DFT results

formula  space group  case  functional  remark  ¹⁸³W isotropic hyperfine coupling constant [MHz]
ordered Hf0.5Zr0.5O2  Pc  W–Sr complex (W_Hf–Sr_Hf), polar orthorhombic phase, Hf and Zr in alternate (001) planes, charge -2, spin 1, about C1 symmetry, nucleus: W with 7 O at 2.00 to 2.20 Å, part of the defect and with the most spin  DD-PBE0 on HSE06 geometries  transition-metal guests' couplings missed their lab check; much of the isotropic part may be the PAW potential's error; the PAW potential made test molecules' isotropic parts too large; the orbital term is left out, and may be large; the isotropic part lacks core polarization  -196
GaAs  -  W-for-Ga substitution (W_Ga), charge +1, spin 1, about Td symmetry, nucleus: W with 4 As at 2.46 Å, part of the defect and with the most spin  PBEsol on HSE06 geometries  transition-metal guests' couplings missed their lab check; much of the isotropic part may be the PAW potential's error; the PAW potential made test molecules' isotropic parts too large; the orbital term is left out, and may be large; the isotropic part lacks core polarization  -24.7